Computed values

Formula	Space group	Method	Result
rhombohedral Sc4PdPtCu2	R-3m, no. 166	DFT-r2SCAN	elastic stiffness constant C11 174 GPa; elastic stiffness constant C12 89.4 GPa; elastic stiffness constant C13 84.3 GPa; elastic stiffness constant C33 179 GPa; elastic stiffness constant C44 37.8 GPa; elastic stiffness constant C14 -6.6 GPa
orthorhombic SrGa3Sn	Imm2, no. 44	DFT-r2SCAN	elastic stiffness constant C44 28.0 GPa; elastic stiffness constant C55 37.7 GPa; elastic stiffness constant C66 18.3 GPa
monoclinic GeP	-	r²SCAN+rVV10	elastic stiffness constant C11 45.2 GPa; elastic stiffness constant C12 32.3 GPa; elastic stiffness constant C13 17.0 GPa; elastic stiffness constant C22 162 GPa; elastic stiffness constant C23 14.5 GPa; elastic stiffness constant C33 111 GPa
orthorhombic TiNb4Sn	Cmmm, no. 65	DFT-r2SCAN	elastic stiffness constant C44 43.9 GPa; elastic stiffness constant C55 73.4 GPa; elastic stiffness constant C66 66.7 GPa